Calculated properties

- cubic Laves phase ScIr2: DFT-PBEsol lattice constant a 7.329 Å [experiment: a = 7.346 Å (C15 Cu2Mg type)]